DFT results

With GGA-PBEsol, we obtain for Rb4ScHf2SnSbO12 in P3m1 a formation enthalpy of -2.40 eV per atom.
With r²SCAN, we obtain for CuBS2 in Pca21 a density of 4.08 g/cm3, a decomposition energy (negative if stable) of -12 meV atom⁻¹ and a cohesive energy Ec of 4.44 eV per atom.
Calculations on magnesium niobium oxide (Mg3Nb6O11) in P-3m1 with HSE yield a theoretical direct band gap of 1.69 eV.
Calculations on a (101)-oriented surface of iron chromium oxide (Fe2Cr4O15) in C2 with r²SCAN+U+rVV10 yield an E_surf of 0.30 J/m^2.
Calculations on sodium gallium sulfide (Na7Ga9S16) in P1 with r²SCAN+rVV10 yield a net magnetization of 0.00 Bohr magnetons per atom.
Calculations on Bi4Si3S12 in I-43d with r²SCAN yield a bulk modulus B of 23 GPa.
With HSE, we obtain for MoSi62N in R3m a theoretical energy gap of 0.77 eV.
Calculations on Ga15Al16Ge2As31 in R3m with r²SCANh yield a formation enthalpy of -0.52 eV per atom.
With r²SCAN, we obtain for radium tin oxide (Ra2SnO4) in I4/mmm a bulk modulus B of 99 GPa.
Calculations on Na8HgTe4 in P4/mmm with G₀W₀@r²SCAN (with r²SCAN's spin-orbit coupling added) yield a minimum vertical band gap from one-shot GW with spin-orbit coupling of 2.25 eV and a theoretical Eg,dir − Eg (G0W0+SOC) of 0.00 eV.
Calculations on a (211)-oriented surface of barium indium nitride (Ba3InN) in Pm-3m with r²SCAN yield an E_surf of 0.34 J/m^2.
Calculations on zinc-blende BSb with HSE yield a theoretical energy gap of 1.23 eV.